{"formula": "SiO2 on strained Si0.5Ge0.5(001) lattice-matched in plane to Si", "case": "Si atom (bonded to 3 O at 1.62 to 1.65 Å and 1 Si at 2.58 Å; 1.3 Å from the defect's centre; 1.2 Å into the amorphous SiO2 from the interface) at an O vacancy (charge 0; 0.7 Å into the amorphous SiO2 from the interface) in a stack", "xc": "PBEsol ΔSCF on HSE06 geometries", "remark": "atoms' shifts narrowly missed their lab check; one small model of the interface; the alloy is an ordered stand-in; the frozen core made Si's shifts 12% too large in test molecules", "XPS binding-energy shift of Si 2p from the same atom's defect-free value [eV]": -0.95, "Si 2p initial-state shift referenced to the same atom without the defect [eV]": 0.01, "screening part of the defect-induced Si 2p core-level shift (same atom, with vs. without the defect) [eV]": -0.96}
{"formula": "dissociation of [Ce(C3H2O4)2(H2O)4]⁻ in water into [Ce(C3H2O4)2(OH)(H2O)2]²⁻, H2O and H⁺", "case": "ligand, in any protonation state: malonate", "xc": "PBE0-D3(BJ)/SMD//B3LYP-D4 with 12 explicit outer waters", "remark": "the same calculation in ωB97M-V/SMD missed its lab check; the method's mean absolute error on like measurements is 2.2 log units", "ionisation constant pKa at 25 °C": 10.4}
{"formula": "surface formed when 1.6 O atoms per nm² are added to clean Ge(100) with p(2×2) dimer buckling", "case": "recoil ejection of GeO from the surface, single trajectory, E_recoil = 6.565 eV, whole-group kick of GeO (shared ligands counted) outward along the normal, 3 Ge-Ge + 1 Ge-O + 1 O-Ge anchoring bonds, Ge depth 0.82 Å below the highest atom, 1.28 nm² cell at 0 K", "xc": "r2SCAN molecular dynamics", "outward z-displacement of GeO at time 14.96 fs [Å]": 0.540, "outward z-displacement of GeO at time 30.94 fs [Å]": 1.02, "outward z-displacement of GeO at time 51.82 fs [Å]": 1.52, "outward z-displacement of GeO at time 75.73 fs [Å]": 2.02, "outward z-displacement of GeO at time 101.35 fs [Å]": 2.52, "outward z-displacement of GeO at time 135.63 fs [Å]": 3.02}
{"formula": "reaction (CH3)2NNH2* → N(CH3)2* + NH2* on Rh(111) precovered with 1.3 hfac per nm²", "case": "1.57 nm² cell, hfac: hexafluoroacetylacetonate", "xc": "harmonic transition-state theory on r2SCAN+rVV10//rev-vdW-DF2", "remark": "the same calculation in rev-vdW-DF2 missed its lab check on clean surfaces' barriers; the slab's lower magnetic state isn't used; may be too fast, as any rise to the separated fragments isn't counted", "log10(kf/s⁻¹) at 200 °C": 7.8, "log10(kf/s⁻¹) at 300 °C": 8.9, "log10(kf/s⁻¹) at 400 °C": 9.8}
{"formula": "wolfram", "sg": "Im-3m", "case": "periodically ordered alloy containing 1 Pt_W per 16 W lattice sites, W15Pt (Pm-3m), neutral cell, [100] uniaxial tension with lateral and shear stresses relaxed", "xc": "r2SCAN meta-GGA", "transverse strain perpendicular to the loading direction and to [010] at 1% tensile strain [%]": -0.3, "transverse strain perpendicular to the loading direction and to [010] at 2.5% tensile strain [%]": -0.8, "transverse strain perpendicular to the loading direction and to [010] at 5% tensile strain [%]": -1.5, "transverse strain perpendicular to the loading direction and to [010] at 7.5% tensile strain [%]": -2.3, "transverse strain perpendicular to the loading direction and to [010] at 10% tensile strain [%]": -3.2, "transverse strain perpendicular to the loading direction and to [010] at 12.5% tensile strain [%]": -4.1}
{"formula": "tantalum(III) nitride", "sg": "P-6m2", "case": "one excess In atom, on a N site, having kicked out the N atom", "xc": "r2SCAN meta-GGA", "Bader charge on In [e]": -0.26, "In site moment, m(In) [μB]": 0, "relaxation volume ΔV_rel [Å^3]": 38.8, "minimum In-N distance [Å]": 2.09, "minimum In-Ta distance [Å]": 2.36}
{"formula": "beta-Si3N4", "sg": "P63/m", "case": "C on Si's site next to C on Si's site, net spin 1 μB at charge +1 and 0 μB at charge 0, in a metastable form at charge +1", "xc": "DD-r2SCAN", "remark": "the pair isn't bound at some charges; such barriers missed their lab check, and real ones can be far lower", "Marcus activation energy for hole capture by the defect in charge state 0 [eV]": 0.04}
{"formula": "diamond cubic Si", "sg": "Fd-3m", "case": "Sb on Si's site next to interstitial C, net spin 0 μB at charge +1 and 1 μB at charge 0", "xc": "HISS", "remark": "such barriers missed their lab check, and real ones can be far lower", "Marcus activation energy for hole capture by the defect in charge state 0 [eV]": 0.84}